Simulation summary

Calculations on a dilute solid solution of scandium in In3Zr7N2 [Cmmm, #65] with DFT-r2SCAN yield a Sc solution enthalpy of -0.90 eV, a solution enthalpy ΔH_sol of Sc at the solid solubility limit of -0.14 eV and a relaxation volume of the Sc solute of -0.7 Å^3.

Calculations on a dilute solid solution of scandium in ordered Hf0.5Ti0.5C [R-3m, #166] with DFT-r2SCAN yield a Sc solution enthalpy of -1.13 eV, a solution enthalpy ΔH_sol of Sc at the solid solubility limit of 0.06 eV and a relaxation volume of the Sc solute of -0.3 Å^3.

With DFT-r2SCAN, we obtain for a dilute solid solution of scandium in TiZr5N6 [C2/m, #12] a Sc solution enthalpy of -3.89 eV, a solution enthalpy ΔH_sol of Sc at the solid solubility limit of -0.40 eV and a relaxation volume of the Sc solute of 3.1 Å^3.

Calculations on a dilute solid solution of scandium in ordered W0.875Mo0.125 [R-3m, #166] with DFT-r2SCAN yield a Sc solution enthalpy of 0.23 eV, a solution enthalpy ΔH_sol of Sc at the solid solubility limit of 0.23 eV and a relaxation volume of the Sc solute of 2.8 Å^3.

With DFT-r2SCAN, we obtain for a dilute Sc solute in HfZrC2 [P4/mmm] a Sc solution enthalpy of -1.09 eV, a solution enthalpy ΔH_sol of Sc at the solid solubility limit of 0.10 eV and a relaxation volume of the Sc solute of 0.4 Å^3.

Calculations on a dilute solid solution of scandium in ordered Ta2.5Nb0.5C2 [C2/m, #12] with DFT-r2SCAN yield a Sc solution enthalpy of -1.05 eV, a solution enthalpy ΔH_sol of Sc at the solid solubility limit of 0.25 eV and a relaxation volume of the Sc solute of 1.5 Å^3.

With DFT-r2SCAN, we obtain for a dilute solid solution of scandium in Ti2Si [I4/mcm, #140] a Sc solution enthalpy of 0.60 eV, a solution enthalpy ΔH_sol of Sc at the solid solubility limit of 0.68 eV and a relaxation volume of the Sc solute of 5.8 Å^3.